compound; space group; system; theory; La–O nearest-neighbour bond length for charge +2 [angstrom]; Δr(La) from the lattice site, q = +2 [angstrom]
cubic Sc2O3; Ia-3; La on Sc's site, on the 8a site with 6 O neighbours at a mean 2.12 Å; HSE06; 2.28; 0.07